Simulation summary

[r²SCAN+U] Sr4Fe6O13 (space group Iba2): shear modulus G = 58 GPa, Young's modulus (Y) = 151 GPa